DFT results

Task: estimate the DD-PBE0 on HSE06 geometries result for interstitial Co in monoclinic HfO2 (P21/c) (charge 0, spin 1/2, about C1 symmetry, nucleus: Co with 4 O at 1.92 to 2.16 Å and 5 Hf at 2.60 to 2.75 Å, part of the defect and with the most spin).
Answer: atomic spin population (Voronoi partitioning) 1.397 electrons

Q: What does DD-PBE0 on HSE06 geometries give for substitutional Ge paired with a Si self-interstitial (Ge(Si)–Si(i)) in elemental silicon (charge +1, spin 1/2, about Cs symmetry, nucleus: Si with 4 Si at 2.35 to 2.38 Å, 3.06 Å from the atom with the most spin, mean of 2 alike) (remark: this charge is never the stable one)?
A: The atomic spin population (Voronoi partitioning) is 0.022 electrons.